Simulation summary

Compound  Space group  Functional  Remark  Energy relative to the composition-weighted average of Na4AgCl3Br2 and Li4AgCl3Br2 in their Immm forms [meV atom⁻¹]
orthorhombic Na2Li2AgCl3Br2  Imm2  WC  doubtful: it includes the strain energy of another functional's geometry  14.66